KB5C [P31] was studied in DD-r2SCANH, where its excess of the least direct gap over the band gap by DD-r2SCANH equals 0.00 eV.
TaO [C2/m] was studied in r2SCAN meta-GGA, where its net moment equals 0.00 μB per atom.